Calculated properties

Within PBEsol+D3(BJ), Mg₄ZnS₂SeTe₂ (#8) is found to have a heat of formation of -0.98 eV per atom.
Within LAK, antiperovskite Sr₃SnO (#221) is found to have a computed bandgap of 0.00 eV.